BrCl₅In₆ [C2/m, no. 12] was studied in r2SCAN+rVV10, where its Bader volume averaged over In sites equals 28.1 Å3, its Bader volume averaged over Br sites equals 34.8 Å3 and its Bader volume averaged over Cl sites equals 30.3 Å3.

AsSYb [Pnma, no. 62] was studied in r²SCAN, where its Yb 5d contribution to N(E_F) in states per eV per Yb atom equals 0.11, its Yb 4f contribution to N(E_F) in states per eV per Yb atom equals 3.48, its As 4s contribution to N(E_F) in states per eV per As atom equals 0.020, its As 4p contribution to N(E_F) in states per eV per As atom equals 0.32 and its S 3p contribution to N(E_F) in states per eV per S atom equals 0.14.